Task: estimate the r2SCAN meta-GGA result for LiGaGe-type LiZnSb.
Answer: calculated energy gap 0.8 eV

Q: What does r2SCAN meta-GGA give for Zr5GaSn3 in P63/mcm?
A: The calculated energy gap is 0.0 eV.

Q: What does HSEsol give for Ba16Hf3Ti12SiO48 in I4mm?
A: The calculated energy gap is 3.5 eV.

Task: estimate the r2SCAN meta-GGA result for sodium palladium selenide (Na2PdSe2) in #36.
Answer: calculated energy gap 0.9 eV

Q: What does DD-r²SCANH with spin-orbit coupling give for MgSiAsP in #24?
A: The calculated energy gap is 2.1 eV.

Task: estimate the r²SCAN+rVV10 result for BaGe(PO4)2 in #147.
Answer: calculated energy gap 5.5 eV

Q: What does HSE06 hybrid DFT give for La4AuO4I3 in #38?
A: The calculated energy gap is 3.2 eV.

Q: What does r²SCAN+rVV10 give for lanthanum scandium telluride (LaSc2Te4) in #63?
A: The calculated energy gap is 0.0 eV.

Task: estimate the HSE06 hybrid DFT result for CdGeN2 in #33.
Answer: calculated energy gap 2.3 eV

Task: estimate the HSE06 hybrid DFT result for Ca2InAsN4 in #4.
Answer: calculated energy gap 2.7 eV

Task: estimate the r2SCAN meta-GGA result for bismuth scandium oxide (BiScO2) in #194.
Answer: calculated energy gap 0.0 eV

Task: estimate the an optimally tuned hybrid with spin-orbit coupling result for bismuth gallium oxide (BiGaO3) in #54.
Answer: calculated energy gap 3.3 eV

Q: What does GGA-PBEsol give for Sr4Ir6O19 in I23?
A: The calculated energy gap is 0.0 eV.

Q: What does DD-r²SCANH with spin-orbit coupling give for pyrochlore Y2Hf2O7?
A: The calculated energy gap is 5.7 eV.

Q: What does HSE06 hybrid DFT give for KTeF5 in Pbcm?
A: The calculated energy gap is 6.9 eV.

Task: estimate the G0W0 with spin-orbit coupling result for BaTe2O6 in #63.
Answer: calculated energy gap 4.0 eV